compound	space group	case	theory	remark	isotropic ²⁷Al hyperfine coupling a [MHz]	axial ²⁷Al hyperfine coupling b (A∥ = a + 2b) [MHz]
α-Al2O3	R-3c	C on O's site next to Cl on O's site, charge 0, spin 1/2, about C1 symmetry, nucleus: Al with 5 O at 1.89 to 2.06 Å and 1 C at 1.91 Å, 1.91 Å from the atom with the most spin	PBEsol on HSE06 geometries	the isotropic part lacks core polarization	-13.8	2.51
wurtzite AlN	P63mc	C on N's site next to Ca on Al's site, charge -1, spin 1/2, about C3v symmetry, nucleus: Al with 4 N at 1.90 to 1.93 Å, 2.67 Å from the atom with the most spin	HSE06	the isotropic part lacks core polarization	-12.5	1.05